r²SCAN run on Ga5V4O16(PO4)·H2O (#1), window: 3000 4000 finished: wavenumber of the most intense infrared band in the 3000–4000 cm⁻¹ region = 3583 cm-1, integrated molar absorption coefficient of the strongest IR line from 3000 to 4000 cm⁻¹ = 689 km/mol per formula unit, volume-normalized sum of IR mode intensities from 3000 to 4000 cm⁻¹ = 2.34 km/mol per Å³, fraction of the full-spectrum IR intensity in the strongest line between 3000 and 4000 cm⁻¹ = 2 %, maximum zone-center phonon frequency without the nonanalytic correction = 3659 cm-1